DFT results

Task: estimate the PBEsol result for K1 O6 Sc1 Ti2 (Amm2).
Answer: electron effective mass m* 2.07 mₑ

Q: What does PBEsol give for Cd2 Mg1 O4 Zn1 (Pm)?
A: The electron effective mass m* is 0.14 mₑ.